Computed values

compound; case; functional; remark; core-level C 1s binding-energy shift (relative to C bonded to H, 2 C and Hf in gaseous Hf(MeCp)2Me(OMe), a mean over 8 such atoms) [eV]
hydroxylated monoclinic HfO2(-111) surface (2.3 terminal OH/nm², 2.3 bridging OH/nm²); "C atom (bonded to H, 2 C and Hf; one of 8 alike) of intact adsorbed Hf(MeCp)2Me(OMe), areal coverage of 0.76 per square nanometer"; PBEsol ΔSCF on r2SCAN+rVV10 geometries; not checked against measurements; -0.29